DFT results

Calculations on Si2H6 adsorbed on amorphous SiO2 with 4.1 Si-CH3 per nm² (coverage 0.69 per nm², intact) with ωB97M-V//r2SCAN+rVV10 (remark: not checked against measurements; one small patch, and a learned potential made the glass) yield an Ead (negative values indicate attraction to the surface) of -0.48 eV.